{"formula": "SnAt2", "sg": "#166", "case": "in the unit cell of PbAt2", "xc": "DFT (LDA)", "effective mass of electrons [m_e]": 0.17}
{"formula": "CsKNa2Zn4P4", "sg": "#107", "xc": "DFT (r2SCAN)", "effective mass of electrons [m_e]": 0.16}
{"formula": "Cs2MgSnTe4", "sg": "#121", "xc": "r²SCAN-L", "effective mass of electrons [m_e]": 0.57}
{"formula": "KLaS2 (potassium lanthanum sulfide)", "sg": "#166", "xc": "DFT (r2SCAN)", "effective mass of electrons [m_e]": 0.70}
{"formula": "InF3 (indium fluoride)", "sg": "#167", "case": "-2% (0001) biaxial strain", "xc": "DFT (LDA)", "effective mass of electrons [m_e]": 0.63}
{"formula": "MgCdSn2O6", "sg": "#146", "xc": "DFT-PBEsol", "effective mass of electrons [m_e]": 0.23}
{"formula": "CaMg2S3", "sg": "#12", "xc": "hybrid DFT (HSE06)", "remark": "doubtful", "effective mass of electrons [m_e]": 0.42}
{"formula": "C4H12CuN2O4", "sg": "P21/c", "case": "at 1 GPa", "xc": "HSE06+D3", "remark": "doubtful: two programs disagree under rVV10", "effective mass of electrons [m_e]": 4.85}
{"formula": "Zn6SSe2Te3", "sg": "#6", "xc": "DFT-PBEsol", "effective mass of electrons [m_e]": 0.10}
{"formula": "GaAl4P2As3", "sg": "#160", "case": "applied [11-20]–[0001] shear of +5.4%", "xc": "DFT (r2SCAN)", "effective mass of electrons [m_e]": 0.35}
{"formula": "Ba3Hf2S7", "sg": "#139", "case": "applied [110]–[001] shear of +2.4%", "xc": "MS1", "effective mass of electrons [m_e]": 0.27}
{"formula": "RuAs4", "sg": "C2221", "xc": "HSE12s+SOC", "effective mass of electrons [m_e]": 0.39}